Within rev-vdW-DF2, the band of the antisymmetric C-H stretch of CH3 bonded to three Mo (the lower in wavenumber of 2 such; one mode per cell) at the reacting site after the step NMe2* → NMe* + CH3* (earlier: NMe2 is adsorbed alone) on bare Mo(110) (1.1 nm² cell) (remark: the product may have lower forms) is found to have an average bond length for the stretching mode of 1.131 Å.

An O atom (neighbours Ga at 1.83 Å (which has 4 O), Ga at 1.93 Å (4 O), Ga at 1.97 Å (4 O); 2.11 Å from the defect) at an O vacancy (charge +2; the missing O was bonded to 2 Ga and 1 Zn; nearest metals Ga at 1.8 Å, Zn at 2.5 Å, Ga at 2.6 Å, Ga at 2.7 Å and Ga at 3.4 Å) in a-Ga-Zn-O (cation ratio Ga:Zn = 1:1) was studied in LAK on r²SCAN geometries (remark: such values missed their lab check; a learned potential made the glass; includes a lasting rearrangement of the glass), where its ¹⁷O quadrupole coupling constant (C_Q) equals 5.35 MHz and its asymmetry parameter of the nuclear quadrupole interaction equals 0.19.

Within r²SCAN+rVV10, the reaction InCl(g) → InCl* (adsorption of a growth species) on clean AlAs(001)-c(4×4)β (1.28 nm² cell) (remark: a bond of the slab itself opens; its k-points omit Γ, so the gap may be too wide) is found to have an E_HOMO (vs. vacuum) of the slab before adsorption of -5.33 eV, a lowest empty level of the slab prior to adsorption, with respect to the vacuum level of -4.16 eV, a vacuum-aligned HOMO energy of the slab with the molecule adsorbed of -5.23 eV and an E_LUMO − E_vac of the slab with the molecule adsorbed of -4.66 eV.

Within BEEF-vdW on rescaled rev-vdW-DF2 geometries, inward diffusion of B at the ferromagnetic Ni(100) surface (1.8 B atoms/nm², from its most stable site on the surface to that up to 2.15 Å deep) (remark: not checked against measurements) is found to have an overall energy barrier without zero-point correction of 0.80 eV.

Within PW6B95-D3(BJ)//ωB97X-D3(BJ), the product complex of the gas-phase abstraction Ni(Me-amd)2 + OH → Ni(CH3NC(CH3)NCH2)(Me-amd) + H2O (doublet; Me-amd: N,N'-dimethylacetamidinate) (remark: not checked against measurements) is found to have an enthalpy relative to the separated reactants at 298 K of -172.3 kJ mol⁻¹.

A C atom (in C16H41HfN4; bonded to 2 H, N and C; C-N 1.46 Å, C-C 1.53 Å; one of 7 alike) of reacted Hf(NEt2)4 (turned into C16H41HfN4 (with H from the slab, on O)) on a-Al2O3 functionalized with OH at 7.2 groups/nm² (at a coverage of 0.45/nm²) was studied in HSE06 ΔSCF on r²SCAN+rVV10 geometries (remark: its lab check passed, but had no case like this; one small patch, and a learned potential made the glass; the surface is metastable, as it has a lower form; other products may be lower), where its C 1s binding energy (referenced to the vacuum level of the adsorbate-free surface, calibrated to one measured line) equals 290.40 eV.

substitutional Al on the Zr site with a paired O vacancy at the 180° domain boundary on the (010) plane in polar Pca2₁ ZrO2 (same sign of tetragonal distortion in both domains, no polar-layer offset, defect of charge +1 at fractional coordinates (0, 0, 0) and (0.25, -0.25, -0.25) of the paraelectric parent, 3-coordinated oxygen site, wall area 54 Å² per defect) was studied in PBEsol on r²SCAN+rVV10 geometries (remark: not checked against measurements; uncorrected for its images' field, which can attract the wall), where its absolute energy difference between the two domains equals 0.101 eV.

He trapped at a vacancy of Ti in Si3Ti5 [P6_3/mcm] (energetically most favorable Ti site, He adjacent to 8 Ti and 6 Si) was studied in DFT-r2SCAN, where its minimum He-Ti distance equals 2.43 Å, its minimum He-Si distance equals 2.63 Å and its distance from He to the nearest ideal Ti lattice site (vacant) equals 0.00 Å.